Computed values

We ran DFT-r2SCAN on EuCu<sub>2</sub>Ga<sub>2</sub> in P4/nmm (remark: without LO-TO splitting) and found that its top zone-centre optical mode is 206 1/cm. When ScCuOS in R-3m is calculated with DFT-PBEsol (remark: without LO-TO splitting), the top zone-centre optical mode is 501 1/cm. When Cs<sub>2</sub>UO<sub>4</sub> in I4/mmm ((001) plane strained biaxially by +1.5%) is calculated with DFT-PBEsol (remark: without LO-TO splitting), the top zone-centre optical mode is 676 1/cm. We ran DFT-PBEsol on CoNi2Sb8 in P-1 (remark: without LO-TO splitting) and found that its top zone-centre optical mode is 269 1/cm. We ran GFN1-xTB (tight binding) on InAl4BAs6 in P3m1 (remark: without LO-TO splitting) and found that its top zone-centre optical mode is 605 1/cm. We ran HSE12 on TiTaNiGe<sub>5</sub> in P4/mmm (remark: without LO-TO splitting) and found that its top zone-centre optical mode is 302 1/cm. When ordered BeS<sub>0.2</sub>Te<sub>0.8</sub> in Imm2 is calculated with DFT-PBEsol (remark: without LO-TO splitting), the top zone-centre optical mode is 552 1/cm. We ran AM05 on AgAuZnSiTe4 in I-4 (remark: without LO-TO splitting) and found that its top zone-centre optical mode is 336 1/cm. We ran PET-OMat-S (machine-learned potential) on LiIrNiGa in F-43m (remark: without LO-TO splitting) and found that its top zone-centre optical mode is 460 1/cm. We ran PET-OMat-S (machine-learned potential) on Ag<sub>2</sub>Ni in P-3m1 (remark: without LO-TO splitting) and found that its top zone-centre optical mode is 214 1/cm. We ran PET-OMat-S (machine-learned potential) on Cs<sub>2</sub>SCl<sub>4</sub>Br<sub>2</sub> in I4/mmm (remark: without LO-TO splitting) and found that its top zone-centre optical mode is 324 1/cm. When LiScPdNi in F-43m is calculated with DFT-PBEsol (remark: without LO-TO splitting), the top zone-centre optical mode is 398 1/cm.